Calculated properties

## OH-terminated α-cristobalite SiO2(101) with 4.9 single Si-OH groups per nm², band of the bend of OH bonded to Si (mixed with the Si-O stretch of OH bonded to Si; motion of the slab's own bonds; 2 modes per cell) at the reacting site before the step O-H* + HfI4 → O-HfI3* + HI, 1.6 nm² per periodic cell
DFT-PBEsol results
remark: not checked against measurements
infrared band strength per cell for out-of-plane polarisation: 23 km/mol